{"formula": "Nb₂AsP", "sg": "Pc", "case": "neutral Nb monovacancy (VNb) (next to 4 As and 2 P), 32-atom host supercell", "xc": "HSE06", "calculated energy gap between occupied and unoccupied states [eV]": 0.000}
{"formula": "GaHg₂AgTe₄", "sg": "I-42m", "case": "substitutional Tl on the Hg site (TlHg), site fraction 1/8", "xc": "BEEF-vdW", "calculated energy gap between occupied and unoccupied states [eV]": 0.000}
{"formula": "Al4N3P", "sg": "Pm", "case": "O substituting for N (site 2 of 3), 1 in 12", "xc": "PBEsol", "calculated energy gap between occupied and unoccupied states [eV]": 0.000}
{"formula": "Ge₇C", "sg": "Imm2", "case": "neutral C on the Ge site (CGe) (site 2 of 7), 32-atom host supercell", "xc": "HSE06", "calculated energy gap between occupied and unoccupied states [eV]": 0.159}